Q: What does LDA give for BiO2 (bismuth oxide) (space group C2/c, No. 15)?
A: The bulk modulus is 125 GPa.

Q: What does LDA give for LaGeBi2 (space group P4/mmm)?
A: The bulk modulus is 67 GPa.

Task: estimate the PBEsol result for Ca2MgAuN (calcium magnesium gold nitride) (space group P4/mmm, No. 123).
Answer: bulk modulus 67 GPa

Task: estimate the PBEsol result for CsMg4PAs2 (space group P4/mmm, No. 123).
Answer: bulk modulus 30 GPa

Task: estimate the MACE-MPA-0 (machine-learned potential) result for NaCuSe (sodium copper selenide) (space group Cmme, No. 67) (remark: doubtful: it relaxed to a cell whose proportions differ from the given one's by over 8%).
Answer: bulk modulus 22 GPa

Q: What does r2SCAN give for Ca2CdO3 (calcium cadmium oxide) (space group P-3m1, No. 164)?
A: The bulk modulus is 126 GPa.

Q: What does MACE-MPA-0 (machine-learned potential) give for Y4In3GaO12 (yttrium indium gallium oxide) (space group P-1, No. 2)?
A: The bulk modulus is 154 GPa.

Task: estimate the HSE06 result for K3NbO4 (potassium niobium oxide) (space group I-42m, No. 121).
Answer: bulk modulus 34 GPa

Q: What does MACE-MPA-0 (machine-learned potential) give for HfSi (hafnium silicide) (space group Fm-3m, No. 225)?
A: The bulk modulus is 112 GPa.

Q: What does PBEsol give for the W-Co-Pt-Ni compound W2CoPtNi2 (space group P4mm, No. 99)?
A: The bulk modulus is 275 GPa.

Q: What does PBEsol give for NbIr2Al3 (space group P4/mmm)?
A: The bulk modulus is 204 GPa.

Q: What does LDA give for the Pt-Pd-Cu compound PtPd2Cu (space group P4/mmm, No. 123)?
A: The bulk modulus is 237 GPa.

Task: estimate the PBEsol result for the Ba-Au-Ga compound BaAuGa2 (space group Cmcm, No. 63).
Answer: bulk modulus 53 GPa

Q: What does PET-MAD-S 1.6 (machine-learned potential) give for the Ti-Rh-Cu compound Ti4RhCu (space group Cmmm, No. 65)?
A: The bulk modulus is 134 GPa.

Task: estimate the MACE-MPA-0 (machine-learned potential) result for Ti3CoPt2Si3 (titanium cobalt platinum silicide) (space group P3m1, No. 156).
Answer: bulk modulus 132 GPa

Task: estimate the BEEF-vdW result for LaGa2Si2 (space group P-3m1) (on the lattice of LaAl2Si2).
Answer: bulk modulus 72 GPa

Q: What does MACE-MPA-0 (machine-learned potential) give for SrScFe4Ge4 (strontium scandium iron germanide) (space group C2/m, No. 12)?
A: The bulk modulus is 76 GPa.

Q: What does MACE-MPA-0 (machine-learned potential) give for MgScAlHfO6 (space group R3) (on the lattice of MgAlGaHfO6)?
A: The bulk modulus is 205 GPa.

Task: estimate the r2SCAN result for Hf3PO (space group Cmcm) (on the lattice of Hf3PN).
Answer: bulk modulus 182 GPa

Task: estimate the MACE-MPA-0 (machine-learned potential) result for the Ni-Mo compound NiMo7 (space group P4/mmm, No. 123).
Answer: bulk modulus 264 GPa

Q: What does PBEsol give for ZrAl2N (zirconium aluminum nitride) (space group Cmmm, No. 65)?
A: The bulk modulus is 148 GPa.

Task: estimate the r2SCAN result for Rb2NaAuH6 (rubidium sodium gold hydride) (space group I4/mmm, No. 139).
Answer: bulk modulus 14 GPa

Q: What does PBEsol give for Mg6CdAl (space group P4/mmm)?
A: The bulk modulus is 45 GPa.

Task: estimate the MACE-MPA-0 (machine-learned potential) result for SrAuSe2 (strontium gold selenide) (space group C2/m, No. 12).
Answer: bulk modulus 37 GPa

Task: estimate the r2SCAN result for CuAl3P2S2 (space group P-4m2, No. 115) (in the CuAl3P2Se2 lattice).
Answer: bulk modulus 61 GPa

Q: What does r2SCAN give for MoGe2 (space group Pnma)?
A: The bulk modulus is 172 GPa.

Task: estimate the r2SCAN result for zinc-blende SiGe.
Answer: bulk modulus 85 GPa

Q: What does PBEsol give for Au5NiBi (space group P4/mmm)?
A: The bulk modulus is 126 GPa.

Q: What does PET-OMat-S (machine-learned potential) give for Pb4CdSe3Te2 (space group R-3m)?
A: The bulk modulus is 45 GPa.

Task: estimate the MACE-MPA-0 (machine-learned potential) result for CaIn2O4 (calcium indium oxide) (space group Fd-3m, No. 227).
Answer: bulk modulus 111 GPa

Q: What does r2SCAN give for the W-Au compound WAu7 (space group Fm-3m, No. 225)?
A: The bulk modulus is 174 GPa.

Q: What does MACE-MPA-0 (machine-learned potential) give for the Mn-Zn-Cd-In compound MnZnCd2In3 (space group C2/m, No. 12)?
A: The bulk modulus is 46 GPa.